First-principles data

thorium monoselenide (ThSe) [#221], (110) face, 10.2 Å thick | TASK | work function φ 0.87 eV
Au$_3$Ag [#187], (11-20) face, 4.3 Å thick | r²SCAN (remark: doubtful) | work function φ 5.09 eV
NiAuSn$_3$ [#14], (110) face, 9.2 Å thick | PBEsol | work function φ 4.18 eV
ZrSnTe$_2$S$_2$, nanosheet | LDA | work function φ 5.75 eV
SrMgPd [#62], (100) face, 15.0 Å thick | r²SCAN | work function φ 3.58 eV
USiSe [#139], (100) face, 7.7 Å thick | MS-B86bl | work function φ 3.88 eV
MgHf$_4$N$_5$ [#87], (100) face, 10.6 Å thick | r²SCAN | work function φ 2.46 eV
Ti7Cr6 [R-3m], (10-11) surface, 8.2 Å film | PBEsol | work function φ 3.87 eV
ZrNbO4 [C2/m], (001) surface, 12.8 Å film | r2SCAN-L (remark: doubtful: a missing or small moment may come from starting with too little spin, or none) | work function φ 2.38 eV
Ca$_6$PdAu$_5$ [#65], (010) face, 15.1 Å thick | HSE06 | work function φ 2.85 eV
SiSn [I213], (001) surface, 14.3 Å film, hydrogen-capped | LDA | work function φ 4.35 eV
Ti2VC3 [I4/mmm], (100) surface, 7.5 Å film | MGGAC | work function φ 4.12 eV
PdAu$_2$Sn$_2$Sb$_2$ [#12], (110) face, 7.9 Å thick | PBEsol | work function φ 4.48 eV
IrCuZnGa, (100)-oriented slab, thickness of about 10 Å, with substitution of the outermost Cu by Li | HSE06 | work function φ 4.14 eV
CoCrP$_2$ [#11], (010) face, 6.1 Å thick | PBEsol | work function φ 4.79 eV
Mo$_3$Ag [#65], (010) face, 8.7 Å thick | HSE06 | work function φ 4.47 eV